Compound & Case & Theory & Remark & log10 θ$_{eq}$ of the intact molecule at 250 °C, neglecting reactions \\
\hline
a-SiO$_{2}$ with a surface OH coverage of 4.1 per nm² & 1-hexyne adsorbed, 1.45 nm² cell, gas at 10 Pa & transition-state theory on HSE06-D3(BJ)//r2SCAN+rVV10 & not checked against measurements; one patch of a glass that a learned potential made; the slab has a lower form & -4.1 \\